Crystal; Case; Functional; Remark; Segregation energy relative to a substitutional site in bulk Ir (negative = favorable segregation) [eV]
Al at the Σ5 (210)[001] symmetric tilt grain boundary in fcc Ir; substituting on the most compressed Ir site, one solute atom per 0.83 nm²; r2SCAN; this method missed its lab check; -0.03